{"formula": "Zn3MoO6", "sg": "R3", "case": "+2% (0001) biaxial strain", "xc": "DFT-r2SCAN", "remark": "doubtful: two programs disagree under PBEsol", "static dielectric constant κ": 17}
{"formula": "Ta2GaC MAX phase", "case": "(0001) plane strained biaxially by +2.4%, remaining dimensions unchanged", "xc": "SevenNet-l3i5 (machine-learned potential)", "remark": "without LO-TO splitting", "top zone-centre optical mode [1/cm]": 567}
{"formula": "RbLi2SeCl", "sg": "I4mm", "case": "fixed CsLi2SeCl cell", "xc": "DFT (LDA)", "calculated band gap [eV]": 2.7}
{"formula": "CaCdAsH", "sg": "P6_3mc", "case": "+1.5% [11-20] uniaxial strain", "xc": "DFT (LDA)", "calculated minimum vertical band gap [eV]": 0.922}